Calculated properties

When Ag substituting for Pd (next to 6 Ca and 3 Sn) in CaPdSn (P31m) (1 in 9) is calculated with SOGGA, the mean density of states in a window of roughly ±0.4 eV centred on E$_{F}$ is 0.518 states/eV per atom.
We ran r2SCAN on $\mathrm{Br_{O}}$ (4-fold site) in plumbic oxide (PbO$_{2}$) (Pnma) (sublattice concentration 1/16) and found that its mean density of states in a window of roughly ±0.4 eV centred on E$_{F}$ is 0.082 states/eV per atom.
We ran HSE06 on $\mathrm{Ni_{Zn}}$ (4-fold site) in CaZn$_{3}$Al (I4mm) (sublattice concentration 1/15) and found that its mean density of states in a window of roughly ±0.4 eV centred on E$_{F}$ is 0.354 states/eV per atom.
We ran HISS on Pd$_{2}$AuBi$_{4}$ (R$\bar{3}$m) and found that its mean density of states in a window of roughly ±0.4 eV centred on E$_{F}$ is 0.313 states/eV per atom.